First-principles data

K₂NaLiTeSe (space group I2₁2₁2₁) by DFT-PBEsol → calculated energy gap 2.2 eV
KCu₄P₃ (space group R3̄m) by MACE-MPA-0 (machine-learned potential) → minimum optical phonon frequency ω_min at the Γ point (imaginary modes negative) 67.68 cm^-1
Sc2Te2O6ClF (space group Pm) by DFT-PBEsol (remark: without LO-TO splitting) → highest-frequency Γ mode without LO–TO splitting 811 cm^-1
AlB₂N₃ (space group P4̄m2), +0.5% biaxial strain in the (001) plane by DFT-HSE06 → lattice strain Δd/d0 of the (001) planes -0.272 %
Sr₂TeH₂ (space group I4/mmm) by DFT-PBEsol → orientationally averaged effective hole mass (harmonic average) 0.587 m_0, polycrystalline shear modulus in the Voigt-Reuss-Hill approximation 24.13 GPa, E_VRH 60.10 GPa, elastic stiffness constant C11 93.16 GPa, elastic stiffness constant C12 14.49 GPa
ZnLaSn (space group I4/mmm) by DFT-PBEsol → ρ × λ parallel to the c axis 27.75 10⁻¹⁶ Ω m², VRH Poisson's ratio 0.274, polycrystalline longitudinal sound velocity 3.872 km/s, transverse acoustic velocity vT in polycrystalline form 2.160 km/s, Debye temperature derived from elastic moduli 243.7 K
D019 Ni₃In, -1.6% uniaxial strain along [1-100] by rev-vdW-DF2 → magnetization M 0.1 μ_B/atom
InYAuAg (space group F4̄3m) by DFT-r2SCAN → near-Fermi-level density of states (DOS, window half-width ≈ 0.2 eV) 0.348 states/eV per atom, polycrystalline shear modulus in the Voigt-Reuss-Hill approximation 26.01 GPa, E_VRH 71.45 GPa, elastic stiffness constant C11 111.4 GPa, elastic stiffness constant C12 85.56 GPa, elastic stiffness constant C44 41.43 GPa
VPdAl2 (space group P4/mmm) by DFT-HSE06 → calculated energy gap 0.0 eV
Rb₂TlI₃ (space group Immm) by DFT-r2SCAN → minimum optical phonon frequency ω_min at the Γ point (imaginary modes negative) 25.03 cm^-1
Zn₃Hg₃SeTe₅ (space group Pmm2) by PBE0 → calculated energy gap 1.4 eV
MgHgZn₃Se₅ (space group R3m) by DFT-r2SCAN → calculated density 5.484 g/cm³, mean nearest-neighbour (NN) spacing 2.485 angstrom, a 4.106 angstrom, c 50.75 angstrom, mean bond length between the Se site and its 4 nearest neighbours 2.525 angstrom